* orthorhombic GaSeBr (space group Pca21): HSE06+D3 volume 26.9 Å3/atom
* Mg2P2Se6 (space group R-3): r2SCAN+rVV10 minimum interband spacing to the next-higher band over near-edge electron states 0.13 eV, minimum energy spacing between the highest and second-highest valence bands near the band edge 0.29 eV, energy separation between the CBM and the opposite-spin conduction band edge 0.00 eV, depth of the highest opposite-spin valence state below the valence band maximum 0.00 eV, mean in-plane effective mass of holes mh* 0.65 mₑ
* Sn3Se2S (space group P21/m): HSE calculated Eg (direct) 0.96 eV
* YThTe4Cl (space group I4mm): r2SCAN+rVV10 magnetic moment per atom 0.00 μ_B/atom
* SrPb2Se3 (space group P-3m1): HSE calculated Eg (direct) 1.51 eV
* monoclinic NaOH·H2O (space group Cc): HSE calculated Eg (direct) 6.02 eV
* monoclinic Sb2Te (space group C2/c): r2SCAN+D4 theoretical density 6.45 g/cc, energy above the convex hull of competing phases 98 meV/atom, Fermi-level density of states 0.25 per eV per atom
* orthorhombic HgYb2 (space group Pnma): r²SCAN volume 28.2 Å3/atom
* MgAl2Te4 (space group R-3m): optB86b-vdW magnetic moment per atom 0.00 μ_B/atom
* tetragonal TiCuLi3Se4 (space group P-42m): r2SCAN+rVV10 magnetic moment per atom 0.00 μ_B/atom
* hexagonal NeHfCl3 (space group P63/mmc): r²SCAN ΔHf -1.58 eV/atom
* monoclinic CsN3 (space group C2/m): r²SCAN ΔHf -0.17 eV/atom; vs measured: CsN3 (I4/mcm): formation enthalpy = -9.92 kJ/mol
* monoclinic NiGeS (space group Cc): r²SCAN ΔHf -0.32 eV/atom
* tetragonal Al4NiCoLi (space group P4/mmm): r²SCAN ΔHf -0.38 eV/atom
* cubic AlOsNaH6 (space group F-43m): r2SCAN+rVV10 theoretical density 5.06 g/cc, energy above the convex hull of competing phases 271 meV/atom, E_coh 3.03 eV/atom
* rhombohedral InCu2Sr (space group R-3m): r2SCAN, from the optical spectrum ħω_p (Drude) 5.71 eV